DFT results

[r2SCAN meta-GGA] Sr2SiS4(010) [P21/m, #11]: γ_surf = 0.38 J m⁻²
[r2SCAN meta-GGA] Ca3MgTe4(010) [Cmmm, #65]: γ_surf = 0.33 J m⁻²
[r2SCAN meta-GGA] Cr8Rh(001) [I4/mmm, #139]: γ_surf = 2.23 J m⁻²
[r2SCAN meta-GGA] Na2Ga7Ge [P-4m2], (112) surface: γ_surf = 0.55 J m⁻²
[r2SCAN+rVV10] KSrCu2Te4(112) [I4mm, #107]: γ_surf = 0.48 J m⁻²
[r2SCAN meta-GGA] MnCo2Al4(001) [I4/mmm, #139]: γ_surf = 1.47 J m⁻²
[r2SCAN+rVV10] Bi4GeSe7(10-14) [P-3m1, #164]: γ_surf = 0.44 J m⁻²
[r2SCAN+rVV10] CsHg3Bi(103) [I4mm, #107] (remark: perhaps lowered by a distortion): γ_surf = 0.37 J m⁻²
[r2SCAN meta-GGA] Na2Sn2Se5(100) [Pbca, #61]: γ_surf = 0.21 J m⁻²
[r2SCAN meta-GGA] Tl6Si2O7(10-10) [P-3, #147]: γ_surf = 0.18 J m⁻²
[r2SCAN+rVV10] HgCrO4 [Cmcm], (112) surface, no spin: γ_surf = 0.37 J m⁻²
[r2SCAN meta-GGA] Nd3NSe3(101) [Pnma, #62]: γ_surf = 0.50 J m⁻²